{"compound": "CuS2", "space_group": "R-3m", "system": "(11-20) surface, 12.7 Å film", "method": "SOGGA", "remark": "doubtful: it includes the strain energy of another functional's geometry", "surface energy per unit area [J/m²]": 0.56}
{"compound": "Hf3Nb3TiC7", "space_group": "Cm", "system": "neutral Nb antisite on the Hf site (Nb_Hf) (site 3 of 3), 42 atoms per supercell", "method": "r2SCAN meta-GGA", "mean radial displacement of the defect's first coordination shell (positive outward) [Å]": -0.026, "largest displacement of a host atom [Å]": 0.032}